DFT results

orthorhombic AuHS in Aem2, isolated sheet, 2-layer stack | DFT-LDA | electron affinity χ: 3.06 eV
rhombohedral ordered In₀.₂₅Al₀.₇₅N in R3m, Cd at the Al position (CdAl) (site 1 of 3), 1/12 substitution | r²SCAN | unit-cell edge length a: 3.216 Å | c-axis lattice parameter: 32.07 Å | avg. dopant–NN distance (4 neighbors): 2.172 Å | ΔV_atom/V_atom: 2.804 %
In3SbS6 in P21/m, (010) surface, 7.7 Å film | HSE | computed band-gap energy: 2.83 eV
tetragonal Ag₃RhZn₄(110) surface in P4/mmm, 8.6 Å thin film | GGA-PBEsol | vacuum work function: 4.75 eV
monoclinic C₆NbTi₅(010) surface in C2/m, 4.6 Å thin film | r2SCAN+SOC (remark: doubtful: it includes the strain energy of another functional's geometry) | surface energy γ: 3.89 J/m²
monoclinic LiNaNbTaTe₄ in C2/m | r²SCAN | mean separation ⟨d⟩ between niobium and its 6 closest neighbors: 2.819 Å | mean separation ⟨d⟩ between tantalum and its 6 closest neighbors: 2.810 Å
Zr2NiAsP in P63/mmc, neutral P-on-As antisite, 30-atom cell, from the pure elements | r2SCAN+rVV10 | formation energy E_f: -0.59 eV
trigonal Br₆LiRb₂Rh(112̄0) surface in P3̄m1, 10.9 Å thin film | HSE | computed smallest valence-to-conduction band gap at the same k-point: 2.781 eV
Cu2NiZnTe4 in I-42m, Cr substituting for Cu, 1 in 8 | GGA-PBEsol | DOS within ~0.4 eV of EF: 0.704 states/eV per atom | near-EF spin polarization: 4.69 % | largest local spin magnetic moment μ_spin: 3.016 μB
alpha-O₃SiSr, In at the Sr position (InSr) (site 2 of 2), 1/6 substitution | r2SCAN+D3(BJ)-ATM (remark: doubtful: it includes the strain energy of another functional's geometry) | substitution energy: 5.88 eV
orthorhombic Ir₂Si in Pnma, Co at the Si position (CoSi), 1/8 substitution | r²SCAN | DOS within ~0.4 eV of EF: 0.516 states/eV per atom | near-EF spin polarization: -5.02 % | total magnetic moment per cell: 3.218 μB | largest local spin magnetic moment μ_spin: 2.187 μB
TiPSe, (001) film, about 12 Å thick (on the ordered crystal's own axes), with S for the outermost Se | SOGGA | vacuum work function: 4.91 eV
monoclinic I₄O₃W₂ in C2/m, isolated sheet, 2-layer stack | HSEsol | computed band-gap energy: 0.00 eV
tetragonal Sc₄ZnZr(110) surface in P4/mmm, 4.5 Å thin film | HSE (remark: doubtful: it includes the strain energy of another functional's geometry) | surface energy γ: 1.17 J/m²
hexagonal AlGaMg₄Pd₂ in P6̄m2 | GGA-PBEsol (remark: without LO-TO splitting) | top zone-centre optical mode: 318 cm⁻¹
rhombohedral Al₃Cu₄ in R3̄, neutral interstitial H (Hᵢ), supercell of 28 atoms | HSE | DOS within ~0.4 eV of EF: 0.160 states/eV per atom
tetragonal CoIrSi₂Sr₂ in P4̄m2, Fe at the Ir position (FeIr), 1/4 substitution | AM05 | DOS within ~0.4 eV of EF: 0.595 states/eV per atom
YIr3 in C2/m, neutral H interstitial, 36-atom cell, Y-rich | PET-OMat-S (machine-learned potential) | formation energy E_f: 0.36 eV
monoclinic GaO₄Ta(110) surface in C2/m, 7.2 Å thin film | HSE | electron affinity χ: 2.72 eV
triclinic BrCd₂Cl₃O₄Pb₄ in P1 | DFT-LDA | electron band mass: 0.44 mₑ
cubic Ge₂Pt(311) surface in Fm3̄m, 9.0 Å thin film | HSE | vacuum work function: 4.82 eV
orthorhombic PtRh₂V(100) surface in Ama2, 4.3 Å thin film | r²SCAN | DOS within ~0.2 eV of EF: 1.316 states/eV per atom
hexagonal Mg₁₅Sb in P6̄m2, neutral Sb-on-Mg antisite defect (SbMg) (site 2 of 5), supercell of 48 atoms | r²SCAN | mean outward relaxation of the nearest neighbours around the defect: 0.019 Å | maximum host-atom displacement Δr_max: 0.051 Å
RbNaO in P4/nmm, (100) surface, 10.1 Å film | GGA-PBEsol | electron affinity χ: 1.39 eV
A15 AuNb₃ | OFR2 | E_form: -0.13 eV/atom
monoclinic Ir₂NiSi₂ in C2/m | BEEF-vdW | DOS within ~0.4 eV of EF: 0.473 states/eV per atom
orthorhombic ClCs₂CuI₅Mn in Fmm2 | r²SCAN | hole effective mass (harmonic mean over directions): 1.012 mₑ | largest local spin magnetic moment μ_spin: 4.094 μB
orthorhombic Ga₆HfTi₅(001) surface in Immm, 17.9 Å thin film | HISS | computed band-gap energy: 0.00 eV
Mg2Hf2Ti in I4/mmm | r2SCAN+SOC | DOS within ~0.2 eV of EF: 0.645 states/eV per atom
TiSe3 in P21/m | r2SCAN+D3(BJ) | volume: 21.6 Å³/atom
rhombohedral LaPSeSr in R3m, neutral P-site vacancy (VP), supercell of 28 atoms | vdW-DF-cx (remark: doubtful: the k-mesh, or the interpolation on it, may be too coarse) | total magnetic moment per cell: 0.500 μB
CaPbSn2Te2S2 in Imma | MACE-MPA-0 (machine-learned potential) (remark: doubtful: the cell and its end members may not have kept one structure) | ΔE_mix vs. Imma CaPbSn₂Te₄ and Imma CaPbSn₂S₄: 75.65 meV per atom